Simulation summary

| Compound | Space group | System | Functional | Remark | Result |
|---|---|---|---|---|---|
| IrPt3Cu2Al3 | Pmm2 | - | r²SCAN | - | cell volume per atom 16.3 Å³ per atom |
| Mn₂Np | Fd3̄m | - | PBEsol+SOC | doubtful | calculated electronic band gap 0.00 eV |
| Cd₂HgSe₃ | I4/mmm | - | HSE | - | mean density of states in a window of roughly ±0.2 eV centred on E_F 0.179 states/eV per atom |
| MnPd₆Ta | P4/mmm | - | PET-OMat-S (machine-learned potential) | - | ΔE_f -0.42 eV/atom |
| BiN₆Nb₂ | C2/m | at the lattice parameters of Nb₂BiO₆ | HSE | - | mean density of states in a window of roughly ±0.2 eV centred on E_F 0.598 states/eV per atom |
| β-O | R-3m | - | HSE06+D3 | - | electron effective mass m* 2.61 mₑ |
| FeNiPt₆ | P4/mmm | +2% biaxial strain parallel to (001), zero out-of-plane strain | EAM (force field) | - | E_strained − E_unstrained 19.55 meV atom⁻¹; half-trace of the in-plane stress tensor (compression negative) 10.84 GPa |
| In₂Mg | I4/mmm | - | vdW-DF-cx | doubtful: the differences between the cells may be largely numerical noise or rounding; without LO-TO splitting | highest-frequency Γ mode without LO–TO splitting 203 cm-1 |
| CuPt₄U | F4̄3m | - | GGA-PBEsol | doubtful: the cells may be in different spin or electronic states, so their differences needn't come from the stated change | mean density of states in a window of roughly ±0.2 eV centred on E_F 1.093 states/eV per atom |
| O₁₅SrV₁₀ | Cmce | - | optB88-vdW | - | total magnetic moment per atom 0.23 Bohr magnetons per atom |
| C12Cl8N4O2 | C2/m | - | MGGAC | - | hole eff. mass (directional harmonic avg.) 2.037 mₑ |
| CaLi₄Sb₂ | R3̄m | - | SevenNet-0 (machine-learned potential) | - | cell volume per atom 22.0 Å³ per atom |
| Nb₃Ta₄ | P6/mmm | at the lattice parameters of Ta₄V₃ | vdW-DF-cx | - | mean density of states in a window of roughly ±0.2 eV centred on E_F 0.813 states/eV per atom |
| Pb2TiO4 | I4/mmm | - | HSE | - | calculated electronic band gap 2.50 eV |
| C₂H₆Zn | P2₁/c | - | DD-RSH-CAM | - | calculated electronic band gap 7.16 eV |
| Sn2TiS4Se2 | C2/m | - | r²SCAN+D3(BJ) | - | cell volume per atom 23.0 Å³ per atom |